1. Pb6SSeTe4 [Cm, no. 8]: AM05 (remark: doubtful) hole mass (harmonic mean over directions) 0.215 m_e
2. MgY2O4 [Cmce, no. 64]: DFT (r2SCAN) (remark: doubtful) hole mass (harmonic mean over directions) 1.758 m_e
3. Sb2S2Se [R-3m, no. 166]: SCAN (remark: doubtful) hole mass (harmonic mean over directions) 0.767 m_e
4. RbAlAsH [P6_3mc, no. 186]: revTPSS hole mass (harmonic mean over directions) 0.358 m_e
5. 2H-WTe2, at p = 1 GPa: r2SCAN+rVV10 (remark: doubtful: two programs disagree under rev-vdW-DF2) hole mass (harmonic mean over directions) 1.131 m_e
6. CsPbSb [P6_3mc, no. 186]: DFT (r2SCAN) hole mass (harmonic mean over directions) 0.339 m_e, shear modulus (Hill average) 10.66 GPa, Young's modulus (Hill average) 27.06 GPa, elastic constant C11 33.07 GPa, elastic constant C12 14.63 GPa
7. CsLiInBi [R3m]: DFT-PBEsol (remark: doubtful: the gap is so narrow that the bands may be inverted) hole mass (harmonic mean over directions) 0.275 m_e
8. zinc-blende PbTe: DFT-PBEsol hole mass (harmonic mean over directions) 0.412 m_e [experimental value: PbTe (Fm-3m): hole mass = 0.2 m_e (overall value)]
9. BaZnGe2O6 [R-3, no. 148], fixed SrZnGe2O6 cell: mTASK hole mass (harmonic mean over directions) 1.905 m_e
10. CsAsF4 [C2, no. 5]: DFT (LDA) (remark: doubtful: it relaxed to a cell whose proportions differ from the given one's by over 8%) hole mass (harmonic mean over directions) 8.422 m_e
11. Y2C3N6 [C2/m, no. 12]: DFT (r2SCAN) (remark: doubtful) hole mass (harmonic mean over directions) 1.572 m_e
12. orthorhombic BeSiN2, (010) biaxial strain, ε = -1.5%: DFT (LDA) hole mass (harmonic mean over directions) 0.772 m_e
13. La6UO12 [R-3], +1% biaxial strain in the (0001) plane: DFT-PBEsol (remark: doubtful) hole mass (harmonic mean over directions) 3.292 m_e
14. WMo2Se6 [P-6m2, no. 187], (0001) biaxial strain, ε = -1.5%: rev-vdW-DF2 (remark: doubtful) hole mass (harmonic mean over directions) 1.401 m_e
15. C6H22Br4N2Sn [P-1, no. 2]: DFT (r2SCAN) hole mass (harmonic mean over directions) 2.919 m_e
16. SnPtS4 [P3m1, no. 156]: DFT (LDA) hole mass (harmonic mean over directions) 1.050 m_e
17. C9H7N5 [P-1], at 4.5 GPa: rVV10 (remark: doubtful: the cell isn't fully relaxed) hole mass (harmonic mean over directions) 1.745 m_e
18. pre-perovskite PbTiO3 [I4/m, no. 87], at p = 20 GPa: DFT-PBEsol hole mass (harmonic mean over directions) 0.813 m_e
19. C6H2B2Br2Se4 [P-1, no. 2], fixed C6H2B2Cl2Se4 cell: rev-vdW-DF2 (remark: doubtful) hole mass (harmonic mean over directions) 2.672 m_e
20. KO [Cmce, no. 64], under uniaxial strain of +0.75% in the [100] direction: DFT (r2SCAN) hole mass (harmonic mean over directions) 4.022 m_e, energy relative to the unstrained cell 0.125 meV/atom, uniaxial stress, positive in tension 0.402 GPa
21. CH8N4O4Te [P-1, no. 2], (100) biaxial strain, ε = -2%: rVV10 hole mass (harmonic mean over directions) 2.818 m_e, energy relative to the unstrained cell 0.251 meV/atom, mean in-plane stress, positive in tension -0.230 GPa
22. SrNiSO6 [P312], -0.5% biaxial strain in the (0001) plane: DFT-PBEsol hole mass (harmonic mean over directions) 2.480 m_e, energy relative to the unstrained cell 0.684 meV/atom, mean in-plane stress, positive in tension -1.617 GPa
23. BaSrBi4O12 [C2/m, no. 12]: optPBE-vdW (remark: doubtful) hole mass (harmonic mean over directions) 4.122 m_e
24. Y3Sc2GaN6 [Pmm2]: DFT-PBEsol (remark: doubtful: the gap is so narrow that the bands may be inverted) hole mass (harmonic mean over directions) 0.325 m_e